At the DFT-PBEsol level, ZrPdNi$_{2}$Si$_{4}$ (Pm, monoclinic) shows a mean separation ⟨d⟩ between palladium and its 9 closest neighbors of 2.614 Å.